β-Si3N4(0001) with 6.0 OH and 6.0 NH per nm², reaction [C4H12NSi]* + Ru(tmm)(CO)3 → [C4H12NSi]Ru(tmm)(CO)2* + CO (Ru(tmm)(CO)3 = tricarbonyl(trimethylenemethane)ruthenium) at a full inhibitor layer of bis(dimethylamino)dimethylsilane (bound by SiMe2(NMe2)2 + H* → SiC4H12N* + C2H7N; 2.0 per nm²), less one molecule per cell,, 1.50 nm² cell, gas at 10 Pa
functional: transition-state theory on rev-vdW-DF2//r²SCAN+rVV10
remark: not checked against measurements; an unconfirmed saddle; the slab has a lower form; with estimated vibrations
lg(k/s⁻¹) for the reaction starting from the adsorbed state, 250 °C: -10.1

amorphous SiO2 with 4.1 OH per 100 Å² of surface, reaction HCOOH → O2CH* + H* (by O-H scission, opening one of the surface's Si-O bonds), surface cell area 1.45 nm², p = 10 Pa
functional: transition-state theory on optB88-vdW//r²SCAN+rVV10
remark: r2SCAN+rVV10 missed its lab check on sticking probabilities; a lower path may exist; one patch of a glass that a learned potential made; the slab has a lower form; with estimated vibrations
lg(k/s⁻¹) for the reaction starting from the adsorbed state, 250 °C: 1.0

bare Co(0001), reaction MoO2Cl2 → MoO2Cl* + Cl* at a full inhibitor layer of (dimethylamino)trimethylsilane (bound by SiMe3(NMe2) → SiC5H14N* + ½ H2; 2.0 per nm²), 1.47 nm² cell, gas at 10 Pa
functional: transition-state theory on optB88-vdW//r²SCAN+rVV10
remark: not checked against measurements; from a constrained structure, not a true saddle; with estimated vibrations
lg(k/s⁻¹) for the reaction starting from the adsorbed state, 400 °C: 12.6

amorphous Al2O3 with 7.2 OH per nm², reaction [CHO2]* + MoO2Cl2 → Cl* + [CHO2]MoO2Cl* at a full inhibitor layer of HCOOH (bound by HCOOH + OH* → CHO2* + H2O; 4.5 per nm²), less one molecule per cell,, 1.11 nm² cell, gas at 10 Pa
functional: transition-state theory on ωB97M-V//r²SCAN+rVV10
remark: not checked against measurements; one patch of a glass that a learned potential made; other bonds change too; the slab has a lower form; with estimated vibrations
lg(k/s⁻¹) for the reaction starting from the adsorbed state, 400 °C: 6.6